Calculated properties

According to DFT (r2SCAN), La_ad on La-terminated C15-Al2La(331) (ideal cut, lowest-energy termination) (remark: this method missed its lab check on pure metals' adatoms; its lowest form is La on Al's site plus Al adatom; uses lower magnetic states in which it wasn't relaxed; this ideal face wouldn't be stable in equilibrium) has a migration barrier parallel to [-110] of 0.86 eV, a diffusion activation energy Q = E_f + Em along [-110], stoichiometric crystal at 300 °C of 1.13 eV and an energy difference ΔE (saddle point minus unreconstructed defect) for the [-110] migration path of 0.85 eV.
At the RPBE level, diffusion of the Si vacancy along the Σ11 (113)[1-10] symmetric tilt grain boundary in fluorite NiSi2 (remark: not checked against measurements) shows an Em along [1-10] of 0.50 eV, an Em along [33-2] of 1.70 eV, a lowest activation energy for migration along the boundary minus that in the bulk of -0.70 eV and a migration barrier in the easiest direction minus the bulk's, plus the segregation energy of -1.20 eV.
At the RPBE on r2SCAN geometries level, Ti diffusion via vacancies in nickel monoaluminide (Pm-3m, No. 221) (on Al's site, paired with a vacancy of Al) (remark: not checked against measurements; an upper bound; activation energies built on it missed their lab check) shows a migration energy for three-dimensional diffusion of 1.75 eV and a peak energy of the highest impurity–vacancy exchange step, measured from the most strongly bound impurity–vacancy pair of 1.63 eV.
At the DFT (r2SCAN) level, intergranular ruthenium vacancy transport in CsCl-type RuAl along the Σ3 (112)[1-10] symmetrical tilt boundary (remark: not checked against measurements) shows an Em along [1-10] of 1.85 eV, an Em along [11-1] of 2.50 eV, a lowest activation energy for migration along the boundary minus that in the bulk of -0.25 eV and a migration barrier in the easiest direction minus the bulk's, plus the segregation energy of -0.42 eV.
At the DFT-PBEsol level, a Hf vacancy (V_Hf) in hafnium disilicide (Cmcm, No. 63) (remark: the same calculation in r2SCAN missed its lab check on diffusion in compounds; a lower path may exist) shows an activation energy for migration along [100] of 5.72 eV, a sum of defect formation energy and migration barrier along a, stoichiometric crystal at 300 °C of 6.55 eV, a migration energy along the b axis of 6.49 eV, an activation energy for diffusion along b (formation + migration), stoichiometric crystal at 300 °C of 7.31 eV, an Em along c of 5.46 eV and an Ea of diffusion along [001], formation energy included, stoichiometric material at 300 °C of 6.29 eV.
According to DFT-PBEsol, Zr migration by the vacancy mechanism in bixbyite In2O3 (Ia-3) (path: the lowest for long-range travel, on In's site, paired with a vacancy of In, charge -2) (remark: not checked against measurements) has a diffusion energy barrier of 2.59 eV.
At the RPBE level, Ir self-adatom on fcc Ir(311) (ideal cut) (remark: the same calculation in r2SCAN missed its lab check) shows a migration barrier parallel to [0-11] of 0.91 eV, a sum of the formation and migration energies for diffusion along [0-11] of 1.38 eV, a migration energy Em for motion across [0-11] of 1.42 eV and an activation energy for diffusion perpendicular to [0-11] (sum of formation and migration energies) of 1.89 eV.
According to PBEsol on r2SCAN geometries, Ag diffusion via vacancies in AlTi2C (P63/mmc, No. 194) (on Al's site, paired with a vacancy of Al) (remark: not checked against measurements; activation energies built on it missed their lab check) has a migration barrier within the (001) plane of 0.89 eV and a peak energy of the highest impurity–vacancy exchange step, measured from the most strongly bound impurity–vacancy pair of 0.36 eV.
According to DFT (r2SCAN), vacancy-assisted diffusion of substitutional Ti on Ag sites in elemental silver (Fm-3m, No. 225) (path: the lowest for long-range travel) (remark: a doubtful electronic state) has a diffusion energy barrier of 0.66 eV.